Calculated properties

Mg2O7Sb2 [No. 227], spin-restricted
functional: r2SCAN
volume: 11.6 Å³ per atom

BaCo4Pt2 [No. 147]
functional: r2SCAN
density: 10.16 g/cm³
energy above competing phases: 86 meV/atom
cohesive energy: 4.90 eV/atom
states at Fermi level: 0.58 per eV per atom

Co4Ni7Zn [P4/mmm], u: 6.3, j: 0.84, double counting: fixed, kelvin: 600
functional: PBEsol+DMFT at 600 K with U = 6.3 eV, J = 0.84 eV and a fixed double counting, paramagnetic
paramagnet's gap by DMFT: 0.0 eV
mass enhancement by DMFT: 2.10
electronic heat capacity coefficient γ by DMFT, per formula unit: 184.1 mJ/(mol K²)
paramagnet's largest lasting local moment along one axis by DMFT: 1.00 μB
largest instantaneous local moment along one axis by DMFT: 1.67 μB

AuO6SbZn2 [No. 53]
functional: r²SCAN+rVV10
net magnetic moment: 0.00 μB per atom

B7Se3 [No. 12], (001) facet
functional: r²SCAN+rVV10
surface energy: 0.13 J/m²

Ir2MnSn [I-4m2]
functional: r2SCAN
formation energy: -0.14 eV per atom

AuGaHfO3 [No. 14]
functional: r2SCAN
formation energy: -2.46 eV per atom

Al4B2Mo3 [No. 63]
functional: r2SCAN
density: 5.99 g/cm³
energy above competing phases: 168 meV/atom
cohesive energy: 5.13 eV/atom
states at Fermi level: 0.38 per eV per atom

FeCo8Ir3B4 [Pm]
functional: r2SCAN
density: 11.76 g/cm³
energy above competing phases: 31 meV/atom
states at Fermi level: 0.73 per eV per atom

Co4Pd [No. 15], (311) facet
functional: r²SCAN+rVV10
surface energy: 2.43 J/m²

AsS5YZr [No. 4]
functional: r²SCAN+rVV10
volume: 20.4 Å³ per atom

MnRu3Si4 [P1]
functional: r2SCAN
shear modulus: 109 GPa
Young's modulus: 278 GPa

LiAlBPN4 [I-4]
functional: r2SCAN
volume: 8.3 Å³ per atom

Al3MoO6 [Pna21]
functional: r²SCAN+U
formation energy: -2.98 eV per atom

LuMoO4 [No. 15]
functional: r²SCAN+U
net magnetic moment: 0.00 μB per atom

LiMn2Pd3 [No. 51]
functional: r2SCAN
largest atomic moment: 4.13 μB
magnetisation: 0.00 T
size of the spin polarisation at Fermi level: 0.00 %
lead of parallel spins over the best other order: -85 meV per magnetic atom

ErFe3N4 [Pnma]
functional: r2SCAN
formation energy: -0.55 eV per atom

As3InPd3 [No. 36]
functional: r²SCAN+rVV10
volume: 18.3 Å³ per atom

phosphoryl nitride [No. 24]
functional: diffusion Monte Carlo on cohesion (with LDA's fixed nodes, against r²SCAN)
correction by diffusion Monte Carlo to the cohesive energy: -0.02 eV per atom

calcium disulphide [No. 205]
functional: r2SCAN
net magnetic moment: 0.00 μB per atom

MnNiAs [F-43m]
functional: r2SCAN
volume: 14.7 Å³ per atom

ordered Ta0.6Nb0.4Ir3 [No. 166]
functional: r2SCAN
net magnetic moment: 0.00 μB per atom

BiMoO4 [No. 36]
functional: r²SCAN+rVV10
volume: 12.9 Å³ per atom

Ca5GeP2 [No. 62]
functional: r2SCAN
volume: 26.4 Å³ per atom

Ca2S4Zr [No. 62], (001) facet
functional: r²SCAN+rVV10
surface energy: 0.90 J/m²

S2Sc [No. 62], start: r²SCAN
functional: G0W0@r²SCAN
least direct gap by G0W0 from r2SCAN: 2.89 eV
excess of the least direct gap over the band gap by G0W0 from r2SCAN: 0.12 eV

SiTa7 [No. 47]
functional: r2SCAN
volume: 17.4 Å³ per atom

Mo2Te3 [No. 11]
functional: r²SCAN+rVV10
largest atomic moment: 0.64 μB
magnetisation: 0.00 T
size of the spin polarisation at Fermi level: 0.00 %
lead of parallel spins over the best other order: -23 meV per magnetic atom

C2Re3W [No. 156], (01-12) facet
functional: r2SCAN
surface energy: 3.85 J/m²

rutile molybdenum(IV) oxide [No. 136]
functional: r²SCAN+U
formation energy: -2.05 eV per atom
observed: formation enthalpy -130 kcal/mol (tetragonal, TiO2 type, 298 K)

B8Os2Zr5 [No. 71]
functional: r2SCAN
formation energy: -0.81 eV per atom

AlCu3O6 [No. 12]
functional: r²SCAN+U
volume: 9.7 Å³ per atom